Calculated properties

[transition-state theory on r2SCAN+rVV10] clean Si(001)-(2×1) surface with a nearby Ge atom in the nearest equivalent top site without a bond to the reaction site, reaction AsH3(g) → AsH2* + H* (dissociative adsorption) at the two atoms of one dimer (bare Si and bare Si), 2.36 nm² cell (remark: this method missed its lab check on barriers): log10 of the rate in s⁻¹ per unoccupied site for gas-phase reactant at 1 Torr crossing the barrier at 600 °C = 4.5, log10 of the rate in s⁻¹ per unoccupied site for gas-phase reactant at 1 Torr crossing the barrier at 800 °C = 4.2, log10 of the rate in s⁻¹ per unoccupied site for gas-phase reactant at 1 Torr crossing the barrier at 1000 °C = 4.0, log10 k (s⁻¹) for barrier crossing from the adsorbed state, 400 °C = 8.8, log10 k (s⁻¹) for barrier crossing from the adsorbed state, 600 °C = 9.7, log10 k (s⁻¹) for barrier crossing from the adsorbed state, 800 °C = 10.2
[harmonic transition-state theory on rev-vdW-DF2] Al(Me-amd)I2(ads) → AlI₂(ads) + Me-amd(ads) on NiAl(110) (Al/Ni-terminated), Me-amd: N,N'-dimethylacetamidinate (remark: this method missed its lab check on barriers): log10 kf(200 °C) in s⁻¹ = 8.7, log10 kf(300 °C) in s⁻¹ = 9.4, log10 kf(400 °C) in s⁻¹ = 9.9, log10(k_rev/s⁻¹) at 300 °C, per site at unit coverages = 10.9, log10 of the fraction of gas-phase collisions with the surface that lead to reaction at 300 °C = 0.0
[ωB97M-V//ωB97X-D3(BJ)] the gas-phase dissociation PtBr(CO)2⁻ → Pt(CO)2 + Br⁻ (remark: not checked against measurements): fragmentation energy at 0 K = 1.45 eV
[TASK] vacant O site with NH introduced, located close to where amorphous SiO₂ meets amorphous InGaZnO₄ in model 2, 0.5 Å into the amorphous InGaZnO4 from interface 2 (remark: one site in one model; shallow levels aren't counted): stable charge q between the valence and conduction band edges of a-InGaZnO₄ = 0.00 e
[r2SCAN+rVV10] GaN(101̄0) facet whose top Ga atoms each carry one NH₂ and whose top N atoms each carry one H, etch step *NH + HCl(g) → Cl (on 1 Ga) + *NH-H (HCl splitting its H-Cl bond), 0.99 nm² cell (remark: not checked against measurements; a barrierless path may exist; a higher saddle may lie on the way; the saddle covers only a later part of the step): Ea from the start of the path = 0.38 eV, TS energy relative to isolated reactants = 1.07 eV, overall Ea (max. rise from any state to a later state) = 1.07 eV
[optB88-vdW//r2SCAN+rVV10] amorphous SiO₂ with 4.1 OH/nm², reaction C8H11O3Si* + H* → C8H12O3Si at a full inhibitor layer of trimethoxy(phenyl)silane (bound by SiPh(OMe)3 + H* → SiC8H11O2* + CH4O; 2.1 per nm²), 1.45 nm² cell (remark: r2SCAN+rVV10 missed its lab check on layers' densities and losses; one patch of a glass that a learned potential made; the reference surface relaxed to a lower form; the slab has a lower form): ΔE‡ = 1.64 eV, heat of reaction at the DFT energy level (ΔE), to adsorbed products = 1.62 eV, reaction energy with products at infinite separation = 3.08 eV, desorption energy E_des of the gas-phase product = 1.46 eV
[HSE06-D3(BJ)//r2SCAN+rVV10 with a ωB97M-V cluster correction] Si(111) with one H bonded to every outermost Si atom, etch step (*Si)2SiH2 + H(g) → (*Si)SiH3 + *Si• (H• breaking the Si-Si back bond; once the site has reacted with 1 H2), 1.15 nm² cell (remark: not checked against measurements): reaction energy relative to the separated reactants = -1.27 eV
[r2SCAN ΔSCF on r2SCAN+rVV10 geometries] amorphous Al₂O₃ with 7.2 OH groups/nm², Br atom (bonded to Si; Br-Si 2.40 Å; one of 2 alike) of intact adsorbed SiBr4, coverage 0.90 per nm² (remark: its lab check passed, but had no case like this; one small patch, and a learned potential made the glass; the surface is metastable, as it has a lower form; at best metastable, as a reacted form is lower): BE(Br 3d5/2) relative to E_vac of the surface prior to adsorption (single-line experimental calibration) = 73.88 eV
[B3LYP-D4/C-PCM] HF-aided aqueous reaction of water with the SiO₂ model cluster Si(OSiH₃)(OH)₂-OSiH₃ that breaks the Si–O bond, 3 further explicit waters, etchant at 1 mol/L, associative path (remark: this method missed its lab check): ΔG at 25 °C from the lower to the upper of the two points defining the ωB97M-V barrier = 95.0 kJ mol⁻¹
[ωB97M-V//ωB97X-D3(BJ)] gaseous SnMe(iPr), name: isopropyl(methyl)tin (remark: not checked against measurements): EA_adiab = 0.84 eV
[binary-encounter-Bethe (BEB) theory on Hartree-Fock orbitals with an ωB97M-V threshold] gaseous AlMe2(NHtBu), name: (tert-butylamido)dimethylaluminium (remark: not checked against measurements): total electron-impact ionization cross section at 70 eV = 21.8 Å², total electron-impact ionization cross section at 100 eV = 21.1 Å², total electron-impact ionization cross section at 200 eV = 16.6 Å², total electron-impact ionization cross section at 500 eV = 9.63 Å², total electron-impact ionization cross section at 1000 eV = 5.81 Å²
[r2SCAN+rVV10] layered hexagonal (held flat) AlN with Lu on 33.3% of the cation sites, stress-free, one quasi-random Al32Lu16N48 cell: effective coordination number of Al = 4.2, d_mean(Al), bond length = 1.976 angstrom, effective coordination number of Lu = 4.8, d_mean(Lu), bond length = 2.191 angstrom, effective coordination number of N = 4.2, d_mean(N), bond length = 2.029 angstrom
[transition-state theory on r2SCAN+rVV10] bare Cu(111) slab, tetrakis(dimethylamido)hafnium adsorbed on a full inhibitor layer of CF3COOH (bound by CF3COOH → C2O2F3* + ½ H2; 6.1 per nm²), 1.48 nm² cell (remark: not checked against measurements; the adsorbed precursor is ionized, so this holds only at about one per cell; with estimated vibrations): kB T² d ln k_des/dT for molecular desorption at 250 °C = 0.89 eV, log10 of the pre-exponential factor for molecular desorption in s⁻¹ at 250 °C = 19.1, lg(k_des/s⁻¹), molecular desorption, T = 150 °C = 8.4, lg(k_des/s⁻¹), molecular desorption, T = 250 °C = 10.5, lg(k_des/s⁻¹), molecular desorption, T = 350 °C = 11.9
[r²SCAN] L11 PtCu (No. 166) (remark: not checked against measurements): squared Drude plasma frequency (ħω_p)² along a = 64.2 eV², squared Drude plasma frequency (ħω_p)² along c = 25.9 eV²
[r²SCAN] amorphous In-Zn oxide (In:Zn = 1:2), Zn atom (bonded to 4 O; 3.70 Å from the defect) at an O vacancy (charge 0; the missing O was bonded to 3 In and 1 Zn; nearest metals In at 1.2 Å, Zn at 2.1 Å, In at 2.3 Å, In at 3.1 Å and In at 3.2 Å) (remark: such values missed their lab check; a learned potential made the glass; the structure isn't a minimum in HSE06): ⁶⁷Zn quadrupolar coupling constant C_Q = 29.0 MHz, quadrupolar asymmetry = 0.68
[PBE0-D3(BJ)] gas-phase reaction [ZnH(OtBu)]2 → 2 ZnH(OtBu) (remark: not checked against measurements): 298 K dissociation enthalpy = 164.2 kJ mol⁻¹, ΔS(298 K, 1 bar) for the reaction = 185 J/(mol K)
[LAK on r2SCAN geometries] amorphous phase of InGaZnO₄ (3 K/ps quench), O atom (neighbours Ga at 1.87 Å (which has 4 O), In at 2.13 Å (5 O), Zn at 2.15 Å (5 O), In at 2.55 Å (6 O); 3.91 Å from the defect) at interstitial H (charge -1; as H on metal; nearest metals Zn at 1.6 Å, Zn at 1.8 Å, Ga at 3.0 Å, Zn at 3.4 Å and Zn at 3.4 Å) (remark: such values missed their lab check; a learned potential made the glass; usually not the lowest form at this charge; includes a lasting rearrangement of the glass): C_Q(¹⁷O) = -2.62 MHz, quadrupolar asymmetry = 0.48
[r2SCAN+rVV10] substrate-free ZrO₂ film 3 cation layers thick, cut parallel to the (111) plane of the cubic Fm-3m crystal, bare, held to its symmetry (remark: not checked against measurements; keeps its phase only while its symmetry is held; the k-mesh can miss a band edge): electron affinity measured from the bulk EC to the mean of the two surface vacuum levels = 3.26 eV
[B2GP-PLYP-D3(BJ)//ωB97X-D3(BJ)] gaseous SnCl3(OiPr), name: trichloro(isopropoxo)tin (remark: not checked against measurements; the ion is at best metastable): adiabatic ionization potential = 9.73 eV
[harmonic transition-state theory on rev-vdW-DF2] the reaction CCHC* → CHC* + C* on Si/Ti-terminated C54-TiSi2(131) (axes a < b < c) (remark: this method missed its lab check on barriers; the barrier may be too low, as DFT didn't follow the whole path): log10 kf(200 °C) in s⁻¹ = -1.9, log10 kf(300 °C) in s⁻¹ = 0.9, log10 kf(400 °C) in s⁻¹ = 2.8
[r²SCAN] migration of O atoms through the bulk molybdenum lattice (remark: this method missed its lab check): energy of O in the substitutional position above its ground-state configuration there = 0.30 eV, excess energy of O on an interstitial site over the most favorable O configuration there = 0.00 eV
[r2SCAN with semicore states] amorphous In-Ga-Zn oxide (In:Ga:Zn = 1:1:2), Zn atom (bonded to 4 O at 1.93 to 2.04 Å) (the lower in coupling of 2 such), defect-free, quenched sample 4 (remark: such values missed their lab check; a learned potential made the glass): ⁶⁷Zn quadrupolar coupling constant C_Q = -15.5 MHz
[rev-vdW-DF2] SiF4 adsorbed on Si-terminated ZrSi2(021) (axes c < a < b) (remark: this method missed its lab check): Ead (negative = bound) = -0.21 eV, formation energy w.r.t. HF(g) + SiH₄(g) + H₂(g) = -5.36 eV
[rev-vdW-DF2] elementary step NH(ads) + O(ads) → OH(ads) + N(ads) on Co(0001) (remark: this method missed its lab check): E_act vs. separately adsorbed reactants = 1.41 eV
[r2SCAN+rVV10] wurtzite Al₀.₆₇Sc₀.₃₃N alloyed with Ga at 16.7% of the cation sites, stress-free, one quasi-random Al24Sc16Ga8N48 cell: longitudinal acoustic velocity along c (open circuit) = 8.29 km s⁻¹
[B3LYP-D4/C-PCM] intermediate in the aqueous cleavage of the Si-Cl bond of Si(SiH3)3-Cl (a cluster model of silicon after a halogen's etch) by HO2⁻ (keeping its O-O bond), 3 further explicit waters, etchant at 1 mol/L, associative path; at this point: adduct: interatomic distance r(Si-Cl) for the bond to the departing group = 2.546 angstrom, internuclear separation R(Si–O) of the new bond = 1.894 angstrom, angle of the new bond relative to the bond to the leaving group = 178 °
[HSE06 on r2SCAN+rVV10 geometries] unsupported (001) nanosheet comprising 6 cationic layers of t-Hf₀.₅Zr₀.₅O₂ (P42/nmc), indexed on a 3.6 × 3.6 × 5.2 Å cell, Hf and Zr in alternate planes, with 2 HF taken up on each face per 26 Å² cell (remark: not checked against measurements; it may have no barrier to the lower form; only metastable): surface energy σ (mean of both faces, relative to the crystal and free HF at 0 K) = -0.47 J/m2, energy with respect to the bulk monoclinic (P21/c) phase and isolated HF at 0 K = -1.5 meV per cation, energy of adsorption on the initially bare film, per HF (negative when energetically favoured) = -1.416 eV
[RPBE] rock salt titanium(IV) carbide, migration of the boron interstitial, path: the lowest for long-range travel (remark: not checked against measurements): diffusion barrier = 1.33 eV, pressure derivative of the migration barrier, dE_m/dP = 3.7 Å³, biaxial strain sensitivity of the activation energy for migration, (001) plane, tension positive, signed minimum over orientations = -181 meV/%, biaxial strain sensitivity of the activation energy for migration, (001) plane, tension positive, signed maximum over orientations = -35 meV/%, smallest signed change in migration barrier per unit tensile strain over all orientations, uniaxial stress along [100] = -73 meV/%, max. dE_m/dε over orientations (uniaxial stress ∥ [100], tensile ε > 0) = 45 meV/%
[r2SCAN+rVV10] Si dangling bond with mixed back-bonding (two C, one N) near nitrided-SiO₂-covered 4H-SiC(112̄0), 0.6 Å into the 4H-SiC from interface 1, total charge 0, reaction: Si• + HF → Si-F + H (remark: one path at one site in one model; the products have a lower arrangement; not checked against measurements): energy of the final state with respect to the neutral dangling bond plus free HF = -0.62 eV
[r2SCAN-D4//ωB97X-D3(BJ)] an intermediate of the gas-phase silylation RuCp2 + SiH4 → Ru(SiH3)Cp + CpH, singlet, whose only reacting bonds are the old Ru-C and the new Ru-Si (remark: not checked against measurements): H − H(separated reactants) at 298 K = 84.8 kJ mol⁻¹
[HSE06] beta-trisilicon tetranitride, hydrogen–carbon complex (Hᵢ–C_N), charge -1, spin 1/2, on the N site with 3 Si at a mean 1.74 Å, about Cs symmetry, nucleus: N with 3 Si at 1.70 to 1.73 Å, 1.73 Å from the atom with the most spin (remark: this charge is never the stable one): ¹⁴N isotropic hyperfine coupling constant = 57.1 MHz, nitrogen-14 anisotropic hyperfine parameter (A∥ − a)/2 = 2.24 MHz, ¹⁴N quadrupole coupling constant e²qQ/h = -1.75 MHz, η_EFG = 0.21, N↑ − N↓ in the atom's Voronoi cell = 0.074 electrons, Ns↑ − Ns↓ in the atom's PAW sphere = 0.017 electrons
[ωB97M-V//ωB97X-D3(BJ)] gas-phase DEA channel MoO₂(OH) + e⁻ → MoO₂⁻ + OH (remark: not checked against measurements): thermodynamic energy threshold E_thr at 0 K = 2.77 eV